First-principles data

- cubic perovskite potassium tantalate, -1% biaxial strain in the (110) plane: GLLB-SC conduction-band effective mass 0.51 mₑ; vs measured: KTaO3 (Pm-3m): electron mass 0.5 m_e (density-of-states, degenerate n-type, Schottky barrier tunnelling)
- tetragonal Co3Mn [#123]: DFT (PBEsol) (remark: doubtful) a-axis lattice constant 2.798 Å, c-axis lattice parameter 11.20 Å, mean distance between the manganese site and the 8 closest atoms 2.434 Å
- tetragonal Zn2Pd9Fe [#123]: r2SCAN meta-GGA average DOS within approximately ±0.4 eV of the Fermi level 0.770 states/eV per atom, spin polarization around the Fermi energy -18.27 %, highest spin moment of any atom 3.445 μB
- rhombohedral BiLi7O6 [#146], on the lattice of Li7NbO6: PBE0 computed smallest direct gap 4.957 eV
- Hf4Pt3Au [Pm]: HISS computed band gap E_g 0.00 eV
- HfPd6Sn [P4/mmm], on the lattice of HfRh6Sn: HSE06 hybrid DFT computed band gap E_g 0.00 eV
- monoclinic Sn3TaS2Se6 [#10]: r2SCAN+rVV10 volume per atom 25.1 Å3/atom
- orthorhombic SnAg2Se2Te [#36], at 0.5 GPa: TASK computed band gap E_g 0.54 eV
- monoclinic Ag5S2Cl [#12]: r2SCAN meta-GGA conduction-band effective mass 0.30 mₑ
- ScNbO4 [Cmmm], +0.8% uniaxial strain along [100]: DFT-LDA hole conductivity effective mass (directional harmonic mean) 1.970 mₑ, strain-induced change in total energy 1.023 meV per atom, σ_uniaxial (tensile > 0) 3.560 GPa
- monoclinic InAlGa4Sc2O12 [#5], +1% uniaxial strain along [100]: MVS computed smallest direct gap 3.852 eV
- hexagonal iron(II) sulfide [#194], on the lattice of VS: PBEsol+SOC magnetization M 1.10 μB/atom
- monoclinic SnSrBaS4 [#11]: PET-MAD-S 1.6 (machine-learned potential) volume per atom 28.6 Å3/atom
- monoclinic SiH2Br2 [#15], at 4 GPa: PBEsol+D3(BJ) volume per atom 15.6 Å3/atom
- cubic Fe2ReSi [#225]: DFT-LDA (remark: doubtful: it includes the strain energy of another functional's geometry) ΔE_f -0.13 eV per atom
- PdCr2Te4 [C2/m]: r2SCAN meta-GGA (remark: not the ground state) ΔE_f -0.40 eV per atom
- Nb3Ru3Ge2Si [P31m]: DFT (PBEsol) a-axis lattice constant 6.458 Å, c-axis lattice parameter 3.712 Å, density ρ 9.355 g/cm^3, ⟨d_NN⟩ 2.526 Å
- cubic Co3Nb [#225], on the lattice of NbCu3: r2SCAN meta-GGA computed band gap E_g 0.00 eV
- monoclinic Mg4Cd3SSe6 [#8]: PET-MAD-S 1.6 (machine-learned potential) frequency of the lowest Γ-point optical mode (negative values denote imaginary frequencies) 40.17 cm-1
- ilmenite magnesium titanate, -4.5% uniaxial strain along [0001]: B3PW91 computed band gap E_g 5.47 eV; vs measured: unstrained MgTiO3 (geikielite, R-3): band gap 3.7 eV
- tetragonal Al3CuAg2Mo2 [#99]: HISS volume per atom 15.1 Å3/atom
- tetragonal Al5CuRu4 [#123]: DFT (PBEsol) reflectivity R(λ = 589 nm) 45.45 %, 589 nm refractive index 2.199, k at 589 nm 2.427, 193 nm refractive index 2.259, k at 193 nm 1.598
- tetragonal AlGaNi2Sr [#119]: HSE06 hybrid DFT (remark: doubtful: it includes the strain energy of another functional's geometry) ΔE_f -0.32 eV per atom
- monoclinic potassium tetrachloroaurate [#15]: r2SCAN meta-GGA (remark: doubtful: the result may have an error that comes from the set-up or the analysis) conduction-band effective mass 6.52 mₑ
- rhombohedral FeMn3Hf2 [#166]: DFT (PBEsol) magnetization M 0.54 μB/atom
- monoclinic Ni2Au6Ta [#12]: DFT (PBEsol) average DOS within approximately ±0.2 eV of the Fermi level 0.390 states/eV per atom
- ScNbCo4 [F-43m]: MACE-MPA-0 (machine-learned potential) compression modulus 170 GPa
- tetragonal MoCu2Te4 [#121]: rev-vdW-DF2 frequency of the lowest Γ-point optical mode (negative values denote imaginary frequencies) 59.30 cm-1
- monoclinic Au2Pd6Cr [#12]: r2SCAN meta-GGA (remark: not the ground state) magnetization M 0.39 μB/atom
- tetragonal SiZrGe2O8 [#111]: HSE06 hybrid DFT computed smallest direct gap 3.930 eV
- trigonal HfLaSbO6 [#149]: DFT (PBEsol) θ_D from elastic constants 388.8 K
- monoclinic ordered In0.75Al0.25Sb [#10]: DFT (PBEsol) min. Al–1NN distance 2.848 Å, longest Al bond length in the first coordination shell 2.872 Å